Calculated properties

Calculations on Hf2NbC3 [P-3m1] (+1.6% uniaxial strain along [0001], other dimensions held) with MACE-MPA-0 (machine-learned potential) yield an energy relative to the unstrained structure of 5.233 meV per atom and a uniaxial normal stress (compression negative) of 8.516 GPa.
Calculations on SrCa2I6 [P-6] with DFT-LDA yield an electron band mass of 0.47 mₑ.
With r²SCAN, we obtain for WMoSi4 [P4/mmm] a cell parameter a of 3.207 Å, a cell length c of 7.810 Å, a D_calc of 8.105 g/cc, a mean nearest-neighbour (NN) spacing of 2.586 Å and an average distance between Si and its 10 nearest neighbours of 2.614 Å.
Calculations on La2ScAg3 [P4/mmm] (on the lattice of Ca2ScAg3) with GGA-PBEsol yield a near-Fermi-level density of states (DOS, window half-width ≈ 0.2 eV) of 1.030 states/eV per atom, a direction-averaged Drude plasma frequency of 4.726 eV, an in-plane Drude plasma frequency of 5.243 eV, a ħω_p,c of 3.469 eV, a bulk resistivity × MFP, directional mean of 10.26 10⁻¹⁶ Ω m² and a ρλ perpendicular to the c-axis of 8.729 10⁻¹⁶ Ω m².
Calculations on WNi [Pmma] with HSEsol+SOC yield a calculated bandgap energy of 0.00 eV.
Calculations on TiTe4 [P4/mcc] with LAK yield a mean atomic volume of 31.9 Å³ per atom.
With r²SCAN, we obtain for ScCu3Ga2O6 [P-3m1] (on the lattice of ScCu3In2O6) a calculated bandgap energy of 0.54 eV.
Calculations on RuAl3 [C2/c] with PBEsol+DMFT yield a largest long-lived d-shell local moment in the paramagnetic state of 0.159 μB, a largest instantaneous d-shell magnetic moment of 1.412 μB and a quasiparticle mass enhancement of 1.117.
With r²SCAN, we obtain for AgZnAsO4 [I-4] (+1.5% biaxial strain in the (001) plane, other dimensions held) (remark: without LO-TO splitting) a maximum zone-center phonon frequency (no LO-TO splitting) of 824 1/cm.
With GGA-PBEsol, we obtain for TaNb3Mo4 [Pmmm] (+0.8% uniaxial strain along [010]) (remark: without LO-TO splitting) a maximum zone-center phonon frequency (no LO-TO splitting) of 256 1/cm.
With r²SCAN, we obtain for CaAu2AgZn2 [P-3m1] (-3% biaxial strain in the (0001) plane) (remark: without LO-TO splitting) a maximum zone-center phonon frequency (no LO-TO splitting) of 206 1/cm.
With HSEsol, we obtain for SnSi2Ge2 [Cm] a mean atomic volume of 23.3 Å³ per atom.
Calculations on V2CGe [P63/mmc] (+1.12% shear strain between [1-100] and [11-20]) with r²SCAN yield a mean nearest-neighbour (NN) spacing of 2.172 Å, a min. V–1NN distance of 2.028 Å and a longest V bond length in the first coordination shell of 2.041 Å.
Calculations on Nb4W3Mo2 [P-3m1] with GGA-PBEsol yield a mean atomic volume of 16.3 Å³ per atom.
Calculations on dihafnium nitride [P-3m1] with r2SCAN+SOC yield a near-Fermi-level density of states (DOS, window half-width ≈ 0.2 eV) of 0.676 states/eV per atom and a Fermi-surface average of v_F of 3.295 10⁵ m/s.
Calculations on Nb2VAu2 [I4/mmm] with HSE yield a mean atomic volume of 16.6 Å³ per atom.